DFT results

1. bare Ru(0001), reaction RuO4 → RuO3* + O* at a full inhibitor layer of hexanethiol (bound by HexSH → C6H13S* + ½ H2; 5.7 per nm²), 1.57 nm² cell: rev-vdW-DF2//r²SCAN+rVV10 (remark: not checked against measurements; other bonds change too; the inhibitors move aside, over an unknown barrier; the top may be a constrained point on the way into the layer) apparent activation energy relative to the separated reactants 0.35 eV, ΔETS = ETS(with inhibitor) − ETS(without inhibitor), best site on each surface 4.88 eV